We ran RPBE//r²SCAN+rVV10 on an inhibitor layer of 3-hexyne (bound by hexyne + H* → C6H11*) on TiN(111) + 1 ML O (next-layer N sites) + 1/3 ML H (on O) (1.62 nm² cell) (remark: r2SCAN+rVV10 missed its lab check on layers' densities and losses) and found that its reaction energy per added molecule from 0 to 0.6 per nm² is -0.21 eV.